DFT results

When HgIrLa2Rh2 [No. 12] is calculated with HSE06 hybrid DFT, the energy of formation is -0.65 eV/atom.
When a B_i^{0} center in Fe2Ni3Pt3 [No. 47] (supercell size: 32 atoms) is calculated with GGA-PBEsol, the density of states within about 0.4 eV of the Fermi level is 0.943 states/eV per atom, the spin polarisation near the Fermi level is -49.79 %, the net spin moment of the cell is 35.74 μB and the largest spin moment on one atom is 3.080 μB.
We ran r2SCAN meta-GGA on the CdMgS2(010) surface [No. 26] (21.1-Å-thick slab) and found that its surface energy is 0.47 J/m2.
When Ti4FeZn [P4/mmm] is calculated with HISS, the density of states within about 0.2 eV of the Fermi level is 0.437 states/eV per atom.
When a Si_Al^{0} center in Al2GdSi2 [No. 164] (supercell size: 30 atoms) is calculated with HSE12s, the density of states within about 0.4 eV of the Fermi level is 0.275 states/eV per atom, the spin polarisation near the Fermi level is 5.95 %, the net spin moment of the cell is 43.35 μB and the largest spin moment on one atom is 7.162 μB.
We ran MACE-MPA-0 (machine-learned potential) on HfN8Sc6Ti3 [No. 8] and found that its bulk modulus is 162 GPa.
We ran HSE06 hybrid DFT on Mo4S2Se5Te [No. 6] and found that its calculated band gap is 1.26 eV.
When a Ga_Si center (site 3 of 3) in Pd3Si4Sr2Zn [No. 21] (sublattice concentration 1/12) is calculated with r2SCAN meta-GGA, the lattice constant a is 6.043 Å, the lattice constant b is 6.065 Å, the lattice constant c is 10.21 Å, the mean distance from the doped site to its 5 nearest neighbours is 2.639 Å and the change in volume per atom is 0.821 %.
When a V_B^{0} center (site 2 of 3) in congolite (Fe-Cl boracite) (pure-element reservoirs, 48-atom supercell) is calculated with r2SCAN meta-GGA, the defect formation energy is 6.05 eV.
When CoHfRuSc [No. 216] is calculated with HSE06 hybrid DFT, the calculated band gap is 0.00 eV.
When a Zn_Al center (site 1 of 2) in alpha′-aluminum trihydride (sublattice concentration 1/18) is calculated with GGA-PBEsol, the substitution energy is 2.66 eV.
We ran HSE06 hybrid DFT on the Ag3Al(001) surface [No. 15] (4.7-Å-thick slab) and found that its work function is 4.37 eV.
When Ba2CdMg [No. 123] is calculated with r2SCAN meta-GGA, the calculated band gap is 0.00 eV.
When a V_Sn^{0} center (site 2 of 3) in C3Ge8Sn3 [No. 8] (pure-element reservoirs, 42-atom supercell) is calculated with r2SCAN meta-GGA, the defect formation energy is 1.44 eV.
We ran PET-OMat-S (machine-learned potential) on the (001) surface of HfFe4Ge6 [I-42m] (4.3 Å film) and found that its surface energy is 1.34 J/m2.
We ran r2SCAN meta-GGA on a Li_Ta^{0} center in Ba4LiO12Ta3 [No. 229] (supercell size: 40 atoms) and found that its mean outward shift of the defect site's first shell of neighbours is 0.106 Å and its largest shift of a host atom is 0.140 Å.
When Hg6SSe5 [No. 8] is calculated with HSE06 hybrid DFT, the calculated gap between filled and empty levels is 0.106 eV.
We ran GGA-PBEsol on the (10-10) surface of SnGe [P63mc] (7.5 Å film, hydrogen-capped) and found that its electron affinity is 3.72 eV.
When the IrNaS2(10-10) surface [No. 164] (15.7-Å-thick slab) is calculated with SCAN, the calculated band gap is 0.60 eV.
We ran r2SCAN meta-GGA on Fr2Ni3S4 [Fmmm] (remark: doubtful) and found that its mean electron mass is 1.01 m_e.
When the CuGaO4Sn2(100) surface [No. 12] (5.6-Å-thick slab) is calculated with mBEEF, the electron affinity is 2.67 eV.
We ran r2SCAN+SOC on the (10-11) surface of Sr4S3 [R-3m] (3.6 Å film) and found that its density of states within about 0.2 eV of the Fermi level is 0.395 states/eV per atom.
When the (101) surface of Tl2PtCl4Br2 [I4/mmm] (5.7 Å film) is calculated with GGA-PBEsol, the electron affinity is 4.99 eV.
We ran r2SCAN meta-GGA on a neutral Zr vacancy in ZrNbCN [P3m1] (36-atom cell) and found that its mean outward shift of the defect site's first shell of neighbours is 0.081 Å and its largest shift of a host atom is 0.104 Å.